Calculated properties

* Sc6MnAs2, (10-10) film, about 12 Å thick (on the ordered crystal's own axes), with La for the outermost Sc: DFT (PBEsol) total magnetic moment per atom 0.05 μB per atom
* AgC4N3 in No. 46, bromine substitutional on silver, on 1 of 4 sublattice sites: hybrid DFT (HSE06) theoretical widest band gap in the vicinity of the Fermi level 3.066 eV, theoretical gap between the highest occupied and lowest unoccupied levels 3.066 eV
* In6N2P3As in No. 8, antimony substitutional on arsenic, on 1 of 4 sublattice sites: DFT (PBEsol) theoretical gap between the highest occupied and lowest unoccupied levels 0.000 eV
* Pt12Al3Ga in No. 111: DFT (r2SCAN) density 17.44 g/cm^3, mean NN distance 2.597 Å, a-axis length 5.486 Å, lattice parameter c 7.884 Å, mean interatomic distance between aluminum and its 12 nearest neighbouring atoms 2.762 Å, mean interatomic distance between gallium and its 12 nearest neighbouring atoms 2.771 Å